Computed values

[r2SCAN ΔSCF on r2SCAN+rVV10 geometries] Cu(111) (clean surface), C atom (bonded to 3 H and C; 6.6 Å above the adsorbate-free surface's top heavy atom) of intact adsorbed Si(OEt)4, coverage 0.67 per nm² (remark: not checked against measurements; a charge-transfer final state, so the main line may lie higher): core-level C 1s binding-energy shift (relative to C bonded to 3 H and C in gaseous Si(OEt)4, after adding the adsorbate-free surface's work function) = 0.97 eV, final-state (screening) part of the C 1s shift (relative to C bonded to 3 H and C in gaseous Si(OEt)4, after adding the adsorbate-free surface's work function) = -0.78 eV